DFT results

crystal & symmetry & system & method & remark & result \\
\hline
amorphous InGaZnO$_{4}$ cooled from the melt at 270 K/ps & - & O atom (bonded to 2 Ga and 1 Zn at 1.82 to 1.99 Å), quenched structure 4, no defects & HSE06 on r²SCAN geometries & such values missed their lab check; a learned potential made the glass & quadrupole coupling C_Q of ¹⁷O 5.65 MHz \\
Mo(110) (clean surface) & - & reaction MoO2Cl2 → MoOCl2* + O* at a full inhibitor layer of HCOOH (bound by HCOOH → CHO2* + ½ H2; 7.2 per nm²), 1.54 nm² supercell & r²SCAN+rVV10 & not checked against measurements; from a constrained structure, not a true saddle & transition-state energy (relative to the separated reactants) -0.48 eV; shift of the transition-state energy by the inhibitor (inhibited less uninhibited surface, each at its best site) 4.68 eV \\
amorphous SiO_x network with stoichiometry x = 1.5 (represented by Si$_{44}$O$_{66}$) & - & reaction Si-O + HF → Si-F + H-O of one molecule with one Si-O bond, at one 1.65 Å bond picked for a low product, with the attacked Si bonded to 2 O and 2 Si, and the leaving O to 2 Si at an angle of 153° to the bond & PBE0-D3(BJ) on r²SCAN+rVV10 geometries & the same calculation in r2SCAN+rVV10 missed its lab check on reaction energies; the glass is a bond-switching model & reaction energy (from the free gas and the empty glass, negative if favourable) -0.54 eV \\
(Y, Al) co-substituted perovskite CaTiO$_{3}$ (1 Y on Ca sites and 1 Al on Ti sites per 8 formula units) & - & one quasi-random atomic arrangement, lattice vectors frozen at their stress-free values, symmetry P1, pseudo-cubic axes a, b, c from shortest to longest, one domain at 0 K & r²SCAN+rVV10 with PBEsol's Born charges and ε∞ & this method missed its lab check; the cell is polar, so this may be a frozen ferroelectric's response; r2SCAN+rVV10 overestimates undoped CaTiO3's permittivity & permittivity between fields of ±1 MV/cm (along a) 103; polarization induced by 1 MV/cm (along a, in the stiffer sense) 8.81 μC/cm²; energy density stored at 1 MV/cm (along a, in the stiffer sense) 3.88 J/cm³; polarization induced by 1 MV/cm (along a, in the softer sense) 9.31 μC/cm²; energy density stored at 1 MV/cm (along a, in the softer sense) 4.02 J/cm³ \\
NiI$_{2}$/Ni(111) & - & - & detailed balance with unit sticking on r²SCAN+rVV10//rev-vdW-DF2 & the same calculation in rev-vdW-DF2 missed its lab check on binding energies & log10 of the desorption rate constant in s⁻¹ (200 °C) -26.6; log10 of the desorption rate constant in s⁻¹ (300 °C) -19.0; log10 of the desorption rate constant in s⁻¹ (400 °C) -13.6 \\
4H-silicon carbide & - & point defect Ni$_\text{Si}$, ground-state structure at each charge state q & HSE06 hybrid DFT & not checked against measurements & transition level above valence band (0/-1) 0.91 eV; pressure coefficient of the transition level's height above the valence band (0/-1) 8 meV/GPa; pressure coefficient of the transition level's depth below the conduction band (0/-1) -5 meV/GPa \\
F⁺ fragment ion production via e⁻ + CoHF$_{2}$ → CoHF + F⁺ + 2e⁻ in the gas phase & - & - & PBE0-D3(BJ)//ωB97X-D3(BJ) & not checked against measurements & thermochemical threshold energy at 0 K 21.00 eV \\
titanium monocarbide & Fm$\bar{3}$m, cubic & randomly placed N atoms on C sites, 12.0 defects per 100 lattice sites, i.e. 24% of the C sublattice & DFT (PBEsol) & - & typical distance from N to the nearest N 3.00 Å; typical distance from N to the nearest C 3.00 Å; typical distance from N to the nearest Ti 2.13 Å; typical distance from C to the nearest C 3.01 Å; typical distance from C to the nearest Ti 2.13 Å; typical distance from Ti to the nearest Ti 3.01 Å \\
N_O substitutional defect in an Pt(111)/amorphous ZrO$_{2}$/Pt(111) metal-insulator-metal stack & - & distance to the outermost electrode plane 1.0 Å, interface 1, neighbours: 1 Pt, 3 Zr, sheet density 9.9×10¹³ cm⁻² & HSE06 hybrid DFT & one site in one model; the defect moves or rebonds away from this site; run without spin & number of Bader electrons that the electrode gains from the defect 0.09; Bader charge of the N atom -0.89 e \\
reactant adduct in the vapor-phase ligand-exchange step MoO$_{2}$F$_{2}$ + AlH$_{3}$ → MoH(O)$_{2}$F + AlH$_{2}$F & - & 2S+1 = 1 & PW6B95-D3(BJ)//ωB97X-D3(BJ) & not checked against measurements & enthalpy at 298 K relative to the separated reactants -128.2 kJ/mol \\
uncovered monoclinic HfO$_{2}$ ($\bar{1}$11) & - & reaction Hf* + 4 Hhfac(g) → Hf vacancy holding 4 H + Hf(hfac)4(g) at a top Hf atom (originally bonded to 6 O), 1.31 nm² surface cell & ωB97M-V//r²SCAN+rVV10 & r2SCAN+rVV10 missed its lab check on which materials etch & overall reaction energy per atom removed -3.19 eV \\
2H-tungsten diselenide & P6$_{3}$/mmc, hexagonal & point defect C$_\text{W}$ & DD-RSH-CAM & a charge may not be stable & highest stable charge 1 e; lowest stable charge -2 e \\
PhSH adsorbed on dried amorphous SiO2, with strained, exposed Si and 1.4 free OH per nm² & - & non-dissociative adsorption, θ = 0.69 nm⁻² & r²SCAN+rVV10 & one small patch, and a learned potential made the glass; the surface is metastable, as it has a lower form & shortest bond from adsorbate S to surface Si 2.35 Å; largest change in S-C bond length on adsorption 0.024 Å \\
gaseous Al(SiCl3)Cl2 & - & name: dichloro(trichlorosilyl)aluminium & CCSD(T)//ωB97X-D3(BJ) & not checked against measurements & vertical ionization energy 10.55 eV; adiabatic ionization energy (the cation is rearranged) 9.27 eV; vertical electron affinity 0.79 eV; adiabatic electron affinity 1.82 eV; anion vertical detachment energy 2.89 eV \\
gaseous Mo(allyl)(CO) & - & name: (allyl)(carbonyl)molybdenum & CCSD(T)//ωB97X-D3(BJ) & not checked against measurements; a ground state's spin is unsure & vertical ionization energy 6.85 eV; vertical electron affinity 0.94 eV; adiabatic electron affinity 1.02 eV; anion vertical detachment energy 0.99 eV \\
TiFCl + F channel of gas-phase TiF$_{2}$Cl dissociation & - & - & PBE0-D3(BJ)//ωB97X-D3(BJ) & not checked against measurements & bond dissociation energy at 0 K 6.12 eV \\
unimolecular decomposition of isolated CHF$_{2}$CF$_{2}$CH$_{2}$F⁺ to F and a rearranged CHF$_{2}$CF$_{2}$CH$_{2}$⁺ ion & - & parent molecule: 1,1,2,2,3-pentafluoropropane & ωB97M-V//ωB97X-D3(BJ) & not checked against measurements & dissociation energy at 0 K 1.33 eV \\
amorphous SiOCN containing 11 atomic percent hydrogen (modeled as Si$_{40}$O$_{40}$N$_{18}$C$_{10}$H$_{14}$) & - & one H2 molecule, at rest in the deepest energy well of a single cell, centered 2.33 Å from the closest atom of the undisturbed matrix, with a closest H–H contact of 2.34 Å & r²SCAN+rVV10 & the glass is a bond-switching model & harmonic wavenumber of the guest with the glass held still (highest mode) 4330 cm-1; harmonic wavenumber of the guest with the glass held still (2nd highest mode) 380 cm-1; harmonic wavenumber of the guest with the glass held still (3rd highest mode) 260 cm-1; harmonic wavenumber of the guest with the glass held still (4th highest mode) 200 cm-1; harmonic wavenumber of the guest with the glass held still (5th highest mode) 180 cm-1 \\
gaseous TaCl4(StBu)⁻ & - & doublet, anion of: (tert-butanethiolato)tetrachlorotantalum & ωB97X-D3(BJ) & - & zero-point energy 3.515 eV \\
Cu(111) (clean surface) & - & reaction HfCl4 → HfCl3* + Cl* at a full inhibitor layer of ethanethiol (bound by EtSH → C2H5S* + ½ H2; 6.1 per nm²), 1.48 nm² supercell, gas pressure 10 Pa & transition-state theory on rev-vdW-DF2//r²SCAN+rVV10 & not checked against measurements; a product has no bond to the surface, and might desorb; from a constrained structure, not a true saddle; includes a rearrangement of the surface; the inhibitors move aside, over an unknown barrier; the product can fall back, so it assumes a further step that takes 1 s; with estimated vibrations & log10 of the net rate per site in s⁻¹, ignoring competing reactions (150 °C) -14.7; log10 of the net rate per site in s⁻¹, ignoring competing reactions (250 °C) -14.2; log10 of the net rate per site in s⁻¹, ignoring competing reactions (350 °C) -13.9 \\
substrate-free film of 10 cation layers cut parallel to (11$\bar{2}$0) from a wurtzite-type GaN crystal (P63mc) & - & 3 HF adsorbed on each surface per 29 Å² cell & r²SCAN+rVV10 & not checked against measurements; some molecules are loosely bound and turn easily; sensitive to the arrangement of H & magnitude of the difference between its faces' vacuum levels 1.27 eV; change in ionisation energy from the bare film (from the bulk band edge, mean of both faces) 1.05 eV \\
molybdenum mononitride & Pnma, orthorhombic & point defect W$_\text{i}$ & r2SCAN meta-GGA & not checked against measurements; the perfect host can distort, which makes this less sure; it pushes an atom of Mo off its site & solution energy (against bulk W) 8.81 eV \\
amorphous phase of In-Ga-Zn-O with 10:1:1 cation stoichiometry & - & O atom (bonded to 2 In, 1 Ga and 1 Zn; 3.04 Å from the defect) at interstitial H (charge +1; as a hydroxyl; nearest metals Zn at 2.2 Å, In at 2.5 Å, In at 2.6 Å, In at 2.7 Å and In at 2.9 Å) & LAK on r²SCAN geometries & such values missed their lab check; a learned potential made the glass & quadrupole coupling C_Q of ¹⁷O -2.34 MHz \\
the reaction CH3CH2NHCH3* → CH3CHNHCH3* + H* on Ru(0001) & - & - & RPBE//rev-vdW-DF2 & not checked against measurements & reaction energy (each species adsorbed separately) -0.11 eV \\
polar orthorhombic (Pca21) Hf0.5Zr0.5O2 with Ti on 6.25% of the cation sites & - & (001) film at -2% biaxial strain, one quasi-random Hf15Zr15Ti2O64 cell & r2SCAN meta-GGA & not checked against measurements & lattice constant a 5.160 Å; lattice constant b 4.930 Å; lattice constant c 5.125 Å \\
Al(acac)Cl$_{2}$* on Al/Rh-terminated RhAl(110) & - & acac: acetylacetonate & rev-vdW-DF2 & - & shortest bond from adsorbate Al to surface Al 3.15 Å; shortest bond from adsorbate C to surface Rh 2.17 Å; shortest bond from adsorbate O to surface Al 1.91 Å; shortest bond from adsorbate Cl to surface Rh 2.63 Å; longest C-C bond length within the adsorbate 1.52 Å; longest Al-O bond length within the adsorbate 1.81 Å \\
SiO$_{2}$/Si(001) (model 2) & - & O atom (bonded to 2 Si at 1.61 to 1.64 Å with an angle of 148°; 2.6 Å from the defect's centre; 0.4 Å into the amorphous SiO2 from the interface) at interstitial H (charge +1; 0.2 Å into the Si from the interface) in a stack & r²SCAN ΔSCF on HSE06 geometries & atoms' shifts narrowly missed their lab check; one small model of the interface; includes a wider rearrangement of the stack; atoms move off their sites & core-level O 1s binding-energy shift (relative to the mean line inside the amorphous SiO2 without the defect) -0.30 eV \\
Si(111), with one F on each top Si atom & - & etch step (*Si)2SiF2 + HCl(g) → (*Si)SiClF2 + *SiH (HCl breaking the Si-Si back bond; once the site has reacted with 1 F2), 1.15 nm² cell & rev-vdW-DF2//r²SCAN+rVV10 & not checked against measurements; an adsorbed atom starts beneath the surface & adsorption energy before reaction (negative if bound) -0.14 eV \\
zirconium orthosilicate & I4$_{1}$/amd, tetragonal & point defect Sc$_\text{Zr}$, best-case growth conditions for incorporation, μ_Sc = -8.22 eV and μ_Zr = -9.29 eV with the elemental standard states as zero & r²SCAN with HSE06 band edges & not checked against measurements & formation energy with Fermi level at valence band top (charge +1) 2.13 eV; formation energy with Fermi level at valence band top (charge -1) 3.06 eV; formation energy with Fermi level in mid gap -0.17 eV \\
rutile SnO2 & P42/mnm & interstitial Ag, in the growth that favours it most, with chemical potentials relative to the elements of 0 eV for Ag & r²SCAN with HSE06 band edges + a hydrogenic model with r²SCAN's band mass & a lower state may be missing; not checked against measurements & formation energy with Fermi level at valence band top (charge 0) 4.62 eV \\
amorphous phase of In-Ga-Zn-O with 1:3:6 cation stoichiometry & - & Ga atom (bonded to 4 O; 3.94 Å from the defect) at an O vacancy (charge +2; the missing O was bonded to 1 Ga and 3 Zn; nearest metals Zn at 1.9 Å, Zn at 2.4 Å, Ga at 2.8 Å, Zn at 3.0 Å and Zn at 3.1 Å) & r2SCAN meta-GGA & not checked against measurements; a learned potential made the glass; without the cell's charged background, about 0.2 eV higher per unit of positive charge; with the core hole its sign may differ & initial-state Ga 1s binding-energy shift (relative to its element's mean in the defect-free film) 0.55 eV; initial-state Ga 1s binding-energy shift (relative to the same atom without the defect) 0.18 eV \\
amorphous phase of In-Ga-Zn-O with 4:2:3 cation stoichiometry & - & In atom (bonded to 5 O; to 6 O without the defect; 2.52 Å from the defect) at an O vacancy (charge +2; the missing O was bonded to 2 In, 1 Ga and 1 Zn; nearest metals Ga at 2.1 Å, In at 2.4 Å, In at 2.5 Å, Zn at 2.7 Å and In at 3.0 Å) & r2SCAN meta-GGA & not checked against measurements; a learned potential made the glass; without the cell's charged background, about 0.2 eV higher per unit of positive charge; with the core hole its sign may differ & initial-state In 1s binding-energy shift (relative to its element's mean in the defect-free film) 0.22 eV; initial-state In 1s binding-energy shift (relative to the same atom without the defect) 0.12 eV \\